Simulation summary

Task: estimate the PBEsol on r²SCAN geometries result for the recoil ejection of HfCl from the surface of HfO₂(1̄11) in its monoclinic phase, terminated by 2.3 terminal and 2.3 bridging OH per square nanometre, with OH then replaced by Cl at a density of 3.1 per square nanometre (outward-normal kick to the whole HfCl group incl. shared ligands, 6 Hf-O, 1 Hf-Cl and 1 Cl-Hf bonds to the surface, Hf 2.51 Å below the highest atom, 1.31 nm² cell, 0 K) (remark: not checked against measurements).
Answer: frozen-geometry removal energy E_rem of neutral HfCl 21.50 eV